Calculated properties

1. Rb<sub>2</sub>TlYCl<sub>6</sub> (P2<sub>1</sub>/c): r2SCAN shifted to the HSE06 gap + SOC onset of direct absorption at 1 per μm 4.94 eV, computed onset above band gap 0.04 eV, onset of direct absorption at 10 per μm 5.10 eV, direct absorption at 589 nm 0.00 per μm, efficiency of an ideal solar cell 0.5 μm thick by direct absorption 0.0 %
2. Li<sub>4</sub>TaN<sub>3</sub> (Ibca): r2SCAN shifted to the HSE06 gap onset of direct absorption at 1 per μm 4.20 eV, computed onset above band gap 0.39 eV, onset of direct absorption at 10 per μm 4.65 eV, direct absorption at 589 nm 0.00 per μm, efficiency of an ideal solar cell 0.5 μm thick by direct absorption 0.0 %
3. Sc(BF<sub>4</sub>)<sub>3</sub> (P6<sub>3</sub>/m): r2SCAN shifted to the HSE06 gap onset of direct absorption at 1 per μm 7.90 eV, computed onset above band gap 0.04 eV, onset of direct absorption at 10 per μm 7.97 eV, direct absorption at 589 nm 0.00 per μm, efficiency of an ideal solar cell 0.5 μm thick by direct absorption 0.0 %
4. Pb2(PO4)I (P21/c): r2SCAN shifted to the HSE06 gap + SOC onset of direct absorption at 1 per μm 3.35 eV, computed onset above band gap 0.13 eV, onset of direct absorption at 10 per μm 3.58 eV, direct absorption at 589 nm 0.00 per μm, efficiency of an ideal solar cell 0.5 μm thick by direct absorption 2.0 %
5. C<sub>13</sub>H<sub>14</sub>MnNO<sub>3</sub> (C2): r2SCAN+rVV10 shifted to the HSE06 gap onset of direct absorption at 1 per μm 5.25 eV, computed onset above band gap 0.19 eV, onset of direct absorption at 10 per μm 5.50 eV, direct absorption at 589 nm 0.00 per μm, efficiency of an ideal solar cell 0.5 μm thick by direct absorption 0.0 %
6. GaHfCl<sub>5</sub> (C2/c): r2SCAN+rVV10 shifted to the HSE06 gap onset of direct absorption at 1 per μm 3.71 eV, computed onset above band gap 0.14 eV, onset of direct absorption at 10 per μm 3.88 eV, direct absorption at 589 nm 0.00 per μm, efficiency of an ideal solar cell 0.5 μm thick by direct absorption 0.5 %
7. Ba<sub>2</sub>Gd(BO<sub>3</sub>)<sub>2</sub>Cl (P2<sub>1</sub>/m): r2SCAN shifted to the HSE06 gap onset of direct absorption at 1 per μm 6.08 eV, computed onset above band gap 0.32 eV, onset of direct absorption at 10 per μm 6.92 eV, direct absorption at 589 nm 0.00 per μm, efficiency of an ideal solar cell 0.5 μm thick by direct absorption 0.0 %
8. C<sub>18</sub>H<sub>38</sub>FeN<sub>14</sub>Ni (P-1): r2SCAN+rVV10 shifted to the HSE06 gap onset of direct absorption at 1 per μm 6.60 eV, computed onset above band gap 1.36 eV, onset of direct absorption at 10 per μm 6.92 eV, direct absorption at 589 nm 0.00 per μm, efficiency of an ideal solar cell 0.5 μm thick by direct absorption 0.0 %
9. Cs2PoBr4Cl2 (I4/mmm): r2SCAN+rVV10 shifted to the HSE06 gap onset of direct absorption at 1 per μm 3.65 eV, computed onset above band gap 0.36 eV, onset of direct absorption at 10 per μm 3.74 eV, direct absorption at 589 nm 0.00 per μm, efficiency of an ideal solar cell 0.5 μm thick by direct absorption 0.6 %
10. FeAsO<sub>4</sub> (ferric arsenate) (P6<sub>4</sub>22): r2SCAN+U shifted to the HSE06 gap onset of direct absorption at 1 per μm 4.55 eV, computed onset above band gap 0.04 eV, onset of direct absorption at 10 per μm 4.71 eV, direct absorption at 589 nm 0.00 per μm, efficiency of an ideal solar cell 0.5 μm thick by direct absorption 0.0 %
11. Li<sub>2</sub>AgRhCl<sub>6</sub> (R3): r2SCAN shifted to the HSE06 gap onset of direct absorption at 1 per μm 3.01 eV, computed onset above band gap 0.05 eV, onset of direct absorption at 10 per μm 3.28 eV, direct absorption at 589 nm 0.00 per μm, efficiency of an ideal solar cell 0.5 μm thick by direct absorption 4.4 %
12. C<sub>15</sub>H<sub>20</sub>N<sub>2</sub>O<sub>3</sub> (Cc): r2SCAN+rVV10 shifted to the HSE06 gap onset of direct absorption at 1 per μm 4.55 eV, computed onset above band gap 0.01 eV, onset of direct absorption at 10 per μm 4.58 eV, direct absorption at 589 nm 0.00 per μm, efficiency of an ideal solar cell 0.5 μm thick by direct absorption 0.0 %
13. Na2YBiS4 (P2/m): r2SCAN shifted to the HSE06 gap onset of direct absorption at 1 per μm 3.05 eV, computed onset above band gap 0.33 eV, onset of direct absorption at 10 per μm 3.60 eV, direct absorption at 589 nm 0.00 per μm, efficiency of an ideal solar cell 0.5 μm thick by direct absorption 3.9 %
14. Ca<sub>2</sub>UO<sub>5</sub> (dicalcium uranate) (P2<sub>1</sub>/c): r2SCAN shifted to the HSE06 gap onset of direct absorption at 1 per μm 4.57 eV, computed onset above band gap 0.52 eV, onset of direct absorption at 10 per μm 4.90 eV, direct absorption at 589 nm 0.00 per μm, efficiency of an ideal solar cell 0.5 μm thick by direct absorption 0.0 %
15. NaAu<sub>2</sub>F<sub>7</sub> (C2/c): r2SCAN shifted to the HSE06 gap onset of direct absorption at 1 per μm 4.36 eV, computed onset above band gap 0.12 eV, onset of direct absorption at 10 per μm 4.85 eV, direct absorption at 589 nm 0.00 per μm, efficiency of an ideal solar cell 0.5 μm thick by direct absorption 0.0 %
16. TlBiCu<sub>2</sub>Cl<sub>6</sub> (R-3): r2SCAN+rVV10 shifted to the HSE06 gap onset of direct absorption at 1 per μm 3.43 eV, computed onset above band gap 0.10 eV, onset of direct absorption at 10 per μm 3.55 eV, direct absorption at 589 nm 0.00 per μm, efficiency of an ideal solar cell 0.5 μm thick by direct absorption 1.5 %